First-principles data

antiperovskite Ba$_3$SnO in No. 221, P incorporated on the O sublattice, 1/8 substitution | HSE06 hybrid DFT | calculated energy gap between occupied and unoccupied states 0.000 eV
Ca$_4$TeSF$_4$ in No. 65 | r2SCAN meta-GGA | bulk elastic modulus 65 GPa
Sc$_4$IrNi$_2$Cu in No. 166 | PET-OMat-S (machine-learned potential) | Hill shear modulus 45.96 GPa | Hill-averaged Young's modulus 121.0 GPa | elastic tensor component C$_{11}$ 174.7 GPa | elastic tensor component C$_{12}$ 80.44 GPa | elastic tensor component C$_{13}$ 74.84 GPa | elastic tensor component C$_{33}$ 177.9 GPa
ordered In0.5Ga0.5AlO3 in C2/c, #15, (100) slab, 8.0 Å film | r2SCAN+D3(BJ)-ATM | ionization potential 7.75 eV